Simulation summary

GeSiCSn (No. 25) | PBEsol | ΔHf 0.47 eV atom⁻¹
MgLa2SiO6 (No. 87) | LAK | ΔHf -3.48 eV atom⁻¹